At the r²SCAN level, silicon-site ruthenium (Ru(Si)) in orthorhombic TiSi2 (titanium silicide) (Fddd) (a < b < c) (remark: not checked against measurements) shows a formation energy relative to that of Ru's most stable site (extreme Ti-rich limit, where a native defect costs no energy) of 0.07 eV, a formation energy relative to that of Ru's most stable site (extreme Si-rich limit, where a native defect costs no energy) of 5.55 eV and a formation energy relative to that of Ru's most stable site (chemical potentials midway between their two extremes) of 2.81 eV.